First-principles data

monoclinic ZrO2 (P21/c), Ga on Zr's site next to Nb on Zr's site, charge +1, spin 1/2, about C1 symmetry, nucleus: Zr with 7 O at 2.04 to 2.27 Å, 2.27 Å from the atom with the most spin by PBEsol on HSE06 geometries (remark: a lower, rearranged state exists) => quadrupolar coupling constant of ⁹¹Zr -31.5 MHz, integrated spin magnetization in the atom's Voronoi volume -0.012 electrons